Relaxed structures from a DFT study of the reaction Ru(cymene)(chd)* → Ru(cymene)* + chd* on Ru(10-15) precovered with 0.6 cymene per nm²

They can include metastable forms and reference structures, such as a clean host or a free molecule. Learned potentials proposed many of the starting structures, and made any amorphous part.

A slab (C10H14Ru100), relaxed in rev-vdW-DF2 with the first 50 atoms held:
124
Lattice="14.2115 0 0 -6.4626 11.9131 0 0 0 25" pbc="T T F"
Ru 7.378 0.919 6
Ru 6.086 3.301 6
Ru 4.793 5.684 6
Ru 3.501 8.067 6
Ru 2.208 10.449 6
Ru 0.273 0.148 6.134
Ru -1.02 2.53 6.134
Ru -2.312 4.913 6.134
Ru -3.605 7.296 6.134
Ru -4.897 9.678 6.134
Ru 4.793 1.058 6.803
Ru 3.501 3.441 6.803
Ru 2.208 5.824 6.803
Ru 0.916 8.206 6.803
Ru -0.377 10.589 6.803
Ru 11.899 0.287 6.937
Ru 10.607 2.67 6.937
Ru 9.314 5.053 6.937
Ru 8.022 7.435 6.937
Ru 6.729 9.818 6.937
Ru 2.208 1.198 7.607
Ru 0.916 3.581 7.607
Ru -0.377 5.963 7.607
Ru -1.669 8.346 7.607
Ru -2.962 10.729 7.607
Ru 9.314 0.427 7.741
Ru 8.022 2.81 7.741
Ru 6.729 5.192 7.741
Ru 5.437 7.575 7.741
Ru 4.144 9.957 7.741
Ru -0.377 1.338 8.411
Ru -1.669 3.72 8.411
Ru -2.962 6.103 8.411
Ru -4.254 8.485 8.411
Ru -5.547 10.868 8.411
Ru 6.729 0.567 8.544
Ru 5.437 2.949 8.544
Ru 4.144 5.332 8.544
Ru 2.852 7.714 8.544
Ru 1.559 10.097 8.544
Ru 11.25 1.477 9.214
Ru 9.957 3.86 9.214
Ru 8.665 6.242 9.214
Ru 7.372 8.625 9.214
Ru 6.08 11.008 9.214
Ru 4.144 0.706 9.348
Ru 2.852 3.089 9.348
Ru 1.559 5.471 9.348
Ru 0.267 7.854 9.348
Ru -1.026 10.237 9.348
Ru 8.692 1.632 10.016
Ru 7.396 4.007 10.021
Ru 6.087 6.386 10.011
Ru 4.795 8.768 10.01
Ru 3.512 11.164 10.025
Ru 1.565 0.853 10.118
Ru 0.272 3.229 10.116
Ru -1.022 5.613 10.116
Ru -2.309 7.995 10.116
Ru -3.6 10.382 10.109
Ru 6.065 1.757 10.785
Ru 4.781 4.147 10.812
Ru 3.495 6.521 10.795
Ru 2.204 8.896 10.808
Ru 0.907 11.279 10.783
Ru 13.17 0.978 10.946
Ru 10.584 5.743 10.943
Ru 9.295 8.125 10.932
Ru 8.001 10.51 10.932
Ru 11.878 3.358 10.958
Ru 2.187 4.261 11.642
Ru 0.886 6.659 11.641
Ru -0.407 9.028 11.649
Ru -1.703 11.415 11.643
Ru 3.48 1.88 11.653
Ru 7.997 5.906 11.732
Ru 6.707 8.263 11.746
Ru 5.431 10.631 11.735
Ru 10.568 1.089 11.866
Ru 9.259 3.503 11.853
Ru 0.888 2.015 12.342
Ru -0.382 4.418 12.332
Ru -1.71 6.799 12.341
Ru -3.003 9.165 12.329
Ru -4.3 11.547 12.33
Ru 7.954 1.233 12.445
Ru 6.656 3.652 12.473
Ru 5.381 6.01 12.479
Ru 4.093 8.384 12.477
Ru 2.819 10.733 12.465
Ru 12.629 2.219 13.113
Ru 11.332 4.62 13.102
Ru 9.994 6.996 13.088
Ru 8.703 9.349 13.087
Ru 7.433 11.711 13.088
Ru 5.435 1.43 13.244
Ru 4.169 3.816 13.242
Ru 2.891 6.192 13.23
Ru 1.598 8.543 13.235
Ru 0.269 10.925 13.24
C 10.126 1.025 14.13
C 8.945 3.207 14.071
C 8.82 1.732 14.311
H 8.021 3.754 14.373
H 3.633 11.87 14.429
C 11.333 1.677 14.706
C 10.134 3.876 14.677
H 1.33 11.144 14.945
C 11.294 3.087 15.038
H 11.968 1.041 15.342
H 6.918 1.745 15.299
H 9.928 4.757 15.304
C 7.948 1.379 15.539
C 1.393 11.804 15.857
H -1.015 3.124 16.089
C 12.205 3.597 16.133
H -1.865 4.685 16.071
H 2.308 11.436 16.351
H 0.536 11.579 16.505
H 8.356 3.209 16.69
C 8.402 2.119 16.812
H 9.437 1.842 17.071
H 11.76 3.366 17.119
H 7.757 1.847 17.662
